We ran r2SCAN on Al9Sr5(10-11) [R-3m] (outermost layer half a layer of Sr, subsurface Sr and Al) and found that its directionally averaged tensile surface stress is 0.5 N/m.
When AlAuSm(0 0 1) [Pnma] (outermost layer Al, subsurface Au) is calculated with r2SCAN, the directionally averaged tensile surface stress is 1.4 N/m.
When O8PbRb2Se2(01-12) [R-3m] (outermost layer O, subsurface Rb) is calculated with r2SCAN, the directionally averaged tensile surface stress is 0.7 N/m.
We ran r2SCAN+rVV10 on the (011) surface of Ba2FeSbS5 [Pnma] (ending in BaS over SbS2) and found that its directionally averaged tensile surface stress is 0.1 N/m.